Calculated properties

Formula, Symmetry, System, Theory, Remark, Phonon frequency at 50% thermal conductivity accumulation [THz], Phonon mean-free-path threshold below which 50% of heat conduction occurs [nm]
4H-SiC, P63mc, "Cr_i, 4H polytype, charge +1, 1 unpaired electron(s), no free-carrier scattering, 1×10²⁰ defects/cm³, 300 K, RTA", PBEsol (partly with r²SCAN force constants) + T-matrix and Boltzmann transport, the same calculation in r2SCAN missed its lab check on dopants that give free carriers; the defect's scattering is probably a little low; leaves out scattering by the defect's spin or reorientation, 3.3, 890